r²SCAN+SOC run on VWMoPd [I4mm] (remark: doubtful: it includes the strain energy of another functional's geometry) finished: formation energy referenced to the P4/nmm phases of V2MoPd and W2MoPd = 13.03 meV per atom
HSE06 run on VW7Mo4Pd4 [I4mm] finished: formation energy referenced to the P4/nmm phases of V2MoPd and W2MoPd = 4.266 meV per atom
r2SCAN run on V7WMo4Pd4 [I4mm] finished: formation energy referenced to the P4/nmm phases of V2MoPd and W2MoPd = -32.30 meV per atom